Crystal; Symmetry; Functional; Remark; Enthalpy of mixing ΔH_mix from the P-31m end members GaGeO3 and GaSiO3 [meV/atom]
ordered GaSi0.5Ge0.5O3; No. 157; LDA; doubtful: it includes the strain energy of another functional's geometry; -12.46